According to DD-r²SCANH, Na<sub>2</sub>SnF<sub>6</sub> [P-31m, #162] has a calculated band-gap energy of 11.6 eV. At the EAM (force field) level, Pd3Ni5 [P4/mmm] shows an elastic stiffness coefficient c<sub>44</sub> of 81.13 GPa, an isotropic Poisson ratio (VRH) of 0.345, an aggregate compressional wave velocity V<sub>P</sub> of 4.664 km/s, an aggregate shear-wave velocity V<sub>S</sub> of 2.271 km/s and a Θ<sub>D</sub> (elastic) of 326.8 K. At the MACE-MPA-0 (machine-learned potential) level, Co<sub>2</sub>Pt<sub>2</sub>PdNi [P4mm, #99] (-1.5% equibiaxial strain in (001)) shows a cell volume per atom of 13 A^3/atom. At the r2SCAN level, Zr<sub>2</sub>AuZn<sub>3</sub> [R-3m, #166] shows a D<sub>calc</sub> of 9.298 g/cc, a mean NN distance of 2.772 Å, a lattice parameter a of 5.232 Å, a c-axis length of 13.01 Å and an average distance from the Zn site to its 6 nearest neighbors of 2.625 Å. According to PBEsol, Fe2Ru9Cu [P4/mmm] (-0.75% biaxial strain in the (001) plane) has a density of states within about 0.4 eV of the Fermi energy of 1.154 states/eV per atom, a spin polarization P close to the Fermi level of -4.29 %, a highest spin moment of any atom of 0.758 Bohr magnetons, an E(ε) − E(0) of 1.785 meV per atom and an average in-plane stress (tensile positive) of -3.241 GPa. At the LDA level, Co<sub>3</sub>CuO [Pm-3m, #221] shows a density of states within about 0.2 eV of the Fermi energy of 1.295 states/eV per atom, a spin polarization P close to the Fermi level of -84.19 % and a highest spin moment of any atom of 1.166 Bohr magnetons. At the DSH level, tetragonal pentaerythritol (C<sub>5</sub>H<sub>12</sub>O<sub>4</sub>) (under 6 GPa) shows a calculated E<sub>g</sub> (direct) of 9.483 eV. According to r²SCAN+D3(BJ), La<sub>2</sub>SnBr<sub>2</sub> [R-3m, #166] (in the unit cell of La<sub>2</sub>SnI<sub>2</sub>) has a calculated E<sub>g</sub> (direct) of 0.796 eV. According to HSE06, BaLuTe<sub>2</sub>H [P4/mmm, #123] (in the unit cell of BaLuTe<sub>2</sub>F) (remark: doubtful: the differences between the cells may be largely numerical noise or rounding) has an elastic stiffness coefficient c<sub>11</sub> of 96.53 GPa, an elastic stiffness coefficient c<sub>12</sub> of 21.75 GPa and an elastic stiffness coefficient c<sub>13</sub> of 7.78 GPa. At the PET-OMat-S (machine-learned potential) level, CoCu8 [I4/mmm] shows a heat of formation of 0.1 eV per atom. At the PBEsol level, Ba2NiO4 [Fd-3m] shows a D<sub>calc</sub> of 5.433 g/cc, a mean NN distance of 2.083 Å, a lattice parameter a of 9.905 Å and an average distance from the Ba site to its 6 nearest neighbors of 2.654 Å. At the GAM level, stannite Cu<sub>2</sub>ZnGeSe<sub>4</sub> [I-42m, #121] (uniaxial ε_[110] = +3%, ε<sub>⊥</sub> = 0) shows an E(ε) − E(0) of 4.915 meV per atom and a uniaxial normal stress (compression negative) of 2.307 GPa. According to LDA, La<sub>3</sub>Cu<sub>2</sub>Sn<sub>4</sub> [C2/m, #12] (+2% equibiaxial strain in (100)) has a density of states within about 0.2 eV of the Fermi energy of 0.421 states/eV per atom. At the LDA (VWN) level, ScSi2 [I4/mmm] shows a density of states within about 0.2 eV of the Fermi energy of 0.923 states/eV per atom and an avg. Fermi velocity v<sub>F</sub> of 4.196 10⁵ m/s. At the PBEsol+SOC level, CoFe<sub>6</sub> [R-3m, #166] shows a density of states within about 0.2 eV of the Fermi energy of 1.645 states/eV per atom. According to PET-OMat-S (machine-learned potential), C14 TaCo2 [P63/mmc] (+2.4% biaxial strain in the (10-10) plane) has an E(ε) − E(0) of 16.99 meV per atom and an average in-plane stress (tensile positive) of 8.612 GPa.